Computed values

At the r²SCAN+rVV10 level, the band of the Hf-O stretch of O bonded to Al and Hf (mixed with the Al-O stretch of O bonded to Al and Hf; one mode per cell) at the reacting site after the step Al-O-H* + HfCl4 → Al-O-HfCl3* + HCl (earlier: AlMe3 monomer binds at O-H and loses Me as CH4, then H2O replaces the grafted group's Me with OH, releasing CH4 (twice)) on Q³ α-cristobalite SiO2(101) surface (4.9 SiOH nm⁻²) (cell area 1.6 nm²) (remark: such values missed their lab check in r2SCAN+rVV10; the product may have lower forms) shows a harmonic frequency of 951 cm⁻¹ and a harmonic band position after H → D exchange of 954 cm⁻¹.